Simulation summary

Compound	Space group	Method	Remark	Formation energy [eV per atom]
LaNi2Zn5	Immm	hybrid DFT (HSE06)	doubtful: it includes the strain energy of another functional's geometry	-0.28